DFT results

formula & space group & method & remark & formation energy [eV per atom] \\
\hline
ordered Co₅Si₀.₅Ge₀.₅ & Imm2 & PBEsol & doubtful: it relaxed to a cell whose proportions differ from the given one's by over 8% & -0.14 \\
ordered Mg₀.₂₅Zn₀.₇₅Se & Amm2 & r²SCAN & - & -0.94 \\
Zr₆Ag₃Al₂In & Cmmm & HSE06 & - & -0.23 \\
ZnCd₅O₆ & P31m & PBEsol & - & -1.09 \\
BaCu₂HfSe₄ & I222 & PBEsol & - & -0.96 \\
Ta₂RuAl & Immm & PBEsol & - & -0.32 \\
Sr₄BiTe₂Br & I4/mmm & r²SCAN & - & -1.86 \\
Co3RuGeSi3 & R3 & r2SCAN+rVV10 & - & -0.41 \\
RhCuAl & P-3m1 & r²SCAN & - & -0.61 \\
Cu₂HfS₃ & C2/m & optB88-vdW & doubtful: it includes the strain energy of another functional's geometry & -1.05 \\
CaLaGa₄ & Imm2 & PBEsol & - & -0.59 \\
La₂PtPdP₂ & P6̄m2 & HSE06 & doubtful: it includes the strain energy of another functional's geometry & -1.56 \\
Ti₂NbAu & P4/mmm & TM & - & -0.24 \\
Sr₂CaLaIr & P4/mmm & r2SCAN-L & - & -0.27 \\
SrBeAsH & P3m1 & PBEsol & - & -0.77 \\
Zr3HfCN3 & P4mm & r2SCAN+SOC & - & -1.74 \\